Computed values

We ran DFT (r2SCAN) on the 11 non-hydroxyl O atoms (those within 4 Å of the defect) at interstitial H (charge -1; as a hydroxyl; nearest metals Zn at 2.4 Å, Zn at 2.4 Å, Zn at 2.4 Å, Ga at 2.6 Å and In at 2.7 Å) in amorphous oxide with a metal composition of In:Ga:Zn = 1:3:2 (remark: not checked against measurements; a learned potential made the glass; metals trap two of the electrons, and in HSE06 such forms are almost never as stable as charge +1; includes a lasting rearrangement of the glass; without the cell's charged background, about 0.2 eV higher per unit of positive charge) and found that its average O 1s XPS binding-energy shift (initial-state approximation, referenced to the same atoms without the defect) is -0.13 eV.
We ran HSE06 at r2SCAN's lattice on the (B$_{Al}$ + Ca$_{Al}$) complex in wurtzite AlN [P6$_{3}$mc, hexagonal] (charge +1, C1 symmetry, local vibrational mode: the highest of 2, mainly a stretch of N-B) and found that its harmonic frequency is 1156 cm⁻¹.
We ran rev-vdW-DF2//r2SCAN+rVV10 on the reaction SiH2Cl2(g) + H* → SiH2Cl* + HCl(g) (exchange with a surface group; the molecule's Cl atom bonds to the surface group's H atom, and the rest of the molecule stays on the surface) at a surface In atom on H-covered InN(0001) (H on three top atoms in four, 1.30 nm² cell) (remark: not checked against measurements; other bonds change too) and found that its reaction barrier starting from an intermediate, E$_{act}$ is 1.27 eV, its ΔE‡ measured from the infinitely separated reactants is 0.19 eV, its reverse reaction barrier measured from an intermediate is 0.89 eV and its overall energy barrier including desorption (largest rise from any state to a later one) is 1.55 eV.
When Si-N bond breaking in silicon nitride (modeled by the cluster Si(NHSiH$_{3}$)$_{2}$(NH$_{2}$)-NH$_{2}$) by an aqueous etchant of HF plus HCl (1 M pre-complexed etchant, +3 explicit H2O, associative route) is calculated with ωB97M-V/SMD//B3LYP-D4 (remark: this method missed its lab check), the relative electronic energy of the pre-reactive complex (separated reactants set to zero) is -107.0 kJ/mol, the ΔE‡_el (separated reactants → TS1, Si-F bond formation) is -99.5 kJ/mol, the relative electronic energy of the adduct intermediate (separated reactants set to zero) is -198.3 kJ/mol, the electronic energy of TS2 (Si-N bond cleavage) relative to the separated reactants is -138.4 kJ/mol and the E$_{el}$(product complex) − E$_{el}$(separated reactants) is -243.0 kJ/mol.